DFT results

1. In7AlN8 (P-42m, no. 111), Hg-for-In substitution (site 3 of 4), with 14.3% mercury: DFT-r2SCAN unit-cell edge length a 4.908 angstrom, unit cell dimension c 10.02 angstrom, average bond length at the dopant site (4 nearest neighbors) 2.298 angstrom, change in cell volume per atom 1.375 %